Computed values

At the r2SCAN meta-GGA level, BiRhO3 (space group R3c) (at 600 K) shows an a-axis phonon thermal conductivity κ_ph of 4.6 W/mK, a κ_ph ∥ b of 4.6 W/mK and a κ_L along c of 4.8 W/mK. According to r2SCAN meta-GGA, orthorhombic Na2PtO2 (space group Immm) (T = 300 K) has a median mean free path of heat-carrying phonons of 49 nm, a median heat-carrier speed of 3.2 km s⁻¹ and a median relaxation time τ of the heat carriers of 15 ps. According to r2SCAN+U, orthorhombic Co2AlO4 (space group Imma) (T = 300 K) has a wavenumber below which vibrational modes carry 50% of the heat current of 107 1/cm and a wavenumber below which vibrational modes carry 90% of the heat current of 277 1/cm. At the r2SCAN meta-GGA level, orthorhombic SrNi2P4 (space group Fddd) shows an electrical resistivity at 300 K of 42.0 μΩ·cm.